DFT results

Calculations on In diffusion in fcc Ir (bulk) with r²SCAN (remark: this method missed its lab check) yield a vacancy-mediated migration barrier of substitutional In on Ir sites, as an In–vacancy pair of 2.62 eV.